Calculated properties

We ran DFT (r2SCAN) on Pb5S4Se [I4/m] and found that its energy of formation is -0.67 eV per atom.
We ran DFT (r2SCAN) on the Ba-Sr-Ca compound Ba2SrCa [F-43m] and found that its density of states within about 0.2 eV of the Fermi level is 1.369 states/eV per atom.
We ran DFT (r2SCAN) on the (11-20) face of GaAl3N3As [P3m1] (t_film = 4.9 Å) and found that its electron affinity is 3.84 eV.
When the (010) face of cesium silver niobium sulfide Cs2AgNbS4 [Fddd] (t_film = 7.0 Å) is calculated with DFT-PBEsol, the electron affinity is 2.53 eV.
We ran DFT-PBEsol on Bi2Sb4O8BrCl [I4/mmm] and found that its hole mass (harmonic mean over directions) is 0.713 m_e, its shear modulus (Hill average) is 39.32 GPa, its Young's modulus (Hill average) is 100.8 GPa, its elastic constant C11 is 211.9 GPa, its elastic constant C12 is 45.07 GPa and its elastic constant C13 is 36.62 GPa.
In the lab, Mg0.5Zn0.5O (alloy) shows a band gap of 4.5 eV (film, metastable solid solution). We ran DD-RSH-CAM on V_Zn× (site 1 of 2) in magnesium zinc oxide MgZnO2 [P-42_1m] (32-atom simulation cell) (remark: doubtful) and found that its calculated widest gap near the Fermi level is 2.750 eV.
We ran r2SCAN+rVV10 on the (100) face of InGaPSb [Pmm2] (t_film = 18.9 Å) and found that its surface energy is 0.50 J/m².
We ran r2SCAN+D3(BJ)-ATM on Rh_Ge (site 1 of 3) in CaGe2O5 [P-1] (substitution level 1/8) and found that its net spin moment of the cell is 1 μB and its largest spin moment on one atom is 0.491 μB.
When the (001) surface of ScBiO3 [P21/c] (7.5 Å film) is calculated with DFT (r2SCAN), the electron affinity is 2.32 eV.
When HfSc2Pt2Ag3 [Amm2] is calculated with DFT-PBEsol, the energy of formation is -0.66 eV per atom.
We ran rVV10 on an atomically thin sheet of TiSnSe2Te2 [P2/m] (1L) and found that its work function is 5.41 eV.
When AlB2-type TaB2 [P6/mmm] is calculated with SG4, the density of states within about 0.4 eV of the Fermi level is 0.310 states/eV per atom.
When the (101) surface of UCuSb2 [P4/nmm] (7.8 Å film) is calculated with hybrid DFT (HSE06), the work function is 4.57 eV.
We ran DFT (r2SCAN) on the (010) face of hafnium phosphide Hf3P [Cmcm] (t_film = 5.1 Å) and found that its density of states within about 0.2 eV of the Fermi level is 1.097 states/eV per atom.
When the (010) face of Cr-Pd-Au compound CrPd2Au6 [C2/m] (t_film = 7.9 Å) is calculated with WC (remark: not the ground state), the work function is 4.81 eV.
As measured, GaAs (zincblende, F-43m) has a bulk modulus of 78.4 GPa. We ran MACE-MPA-0 (machine-learned potential) on rock-salt GaAs [Fm-3m] and found that its bulk modulus is 74 GPa.
We ran hybrid DFT (HSE06) on Zr2TiPt2NiGe3 [Imm2] and found that its volume is 17.9 Å³ per atom.
We ran MACE-MPA-0 (machine-learned potential) on the Ir-Pt-Al compound IrPt2Al4 [C2/m] and found that its volume is 15.5 Å³ per atom.
We ran DFT (r2SCAN) on the Mg-La-Co compound MgLa2Co2 [C2/m] and found that its lattice constant a is 9.664 Å, its lattice constant b is 5.795 Å, its lattice constant c is 4.418 Å, its density is 6.337 g/cm³, its mean distance to the nearest neighbour is 2.674 Å and its β of the conventional cell is 117.2 °.
We ran hybrid DFT (HSE06) on the (11-20) face of Ir-Co compound Ir3Co [P-6m2] (t_film = 8.1 Å) (remark: doubtful) and found that its work function is 4.68 eV.
When the tungsten molybdenum niobium carbide WMoNbC3 [Pm] is calculated with DFT (r2SCAN), the elastic Debye temperature is 658.1 K.
We ran hybrid DFT (HSE06) on Rh_Y× (next to 3 Mg, 12 Rh and 1 Y) in Mg-Y-Rh compound MgY3Rh8 [Cm] (supercell size: 36 atoms, reference: pure elements) (remark: doubtful: it includes the strain energy of another functional's geometry) and found that its defect formation energy is 3.16 eV.
When P_S (next to 1 Cr and 2 In) in a sheet of indium chromium sulfide InCrS3 (substitution level 1/12) is calculated with MS0 (remark: doubtful), the work function is 6.15 eV.
When a (0001) thin film of Ge3N4 (thickness ≈ 8 Å) is calculated with BLYP, the ionization potential is 5.80 eV.